Mg₃Ag₂Al₇ [R3̄m], neutral Mg vacancy (20-fold site), 48-atom simulation cell, with respect to the elemental phases by PET-OMat-S (machine-learned potential) -> defect formation energy 0.84 eV
AgAu₃Cu₂Sn₂ [Pm] by DFT (PBEsol) -> DOS within ~0.4 eV of EF 0.327 states/eV per atom